With PBE0-D3(BJ) on r2SCAN+rVV10 geometries, we obtain for the reaction Si-CH3 + H2 → Si-H + CH4 of one molecule with one Si-CH3 bond in porous carbon-doped oxide (SiCOH) with a methyl-to-silicon ratio of 2:3 (Si₂₇C₁₈O₄₅H₅₄ supercell) (representative scissile bond of 1.83 Å, attacked Si center bearing 3 O and 1 C, departing C bearing 3 H and 1 Si, angled 110°, 110° and 112° from that bond) (remark: the same calculation in r2SCAN+rVV10 missed its lab check on reaction energies; the glass is a bond-switching model) a ΔE_r (free gas + empty glass → reacted glass + free gaseous byproduct, < 0 if favorable) of -0.07 eV.